Computed values

When gaseous LaCl3(AsH3)⁻ (doublet, anion of: (arsine)trichlorolanthanum) is calculated with ωB97X-D3(BJ), the Hirshfeld spin population on the arsine ligand is 0.16.